DFT results

otherwise H-covered Si(001)-2×1, reaction GeH3* → GeH* + H2(g) (elimination from an adsorbed fragment; the group's H leaves with one of its own H atoms) at the two atoms of one dimer (Ge-GeH3 and Ge-H), 2.36 nm² cell by transition-state theory on r²SCAN+rVV10 (remark: not checked against measurements; a lower path may exist) -> log₁₀ of the first-order rate constant for barrier crossing at 400 °C, in s⁻¹ 0.2, log₁₀ of the first-order rate constant for barrier crossing at 600 °C, in s⁻¹ 3.2, log₁₀ of the first-order rate constant for barrier crossing at 800 °C, in s⁻¹ 5.1, log₁₀ of the first-order rate constant for barrier crossing at 1000 °C, in s⁻¹ 6.5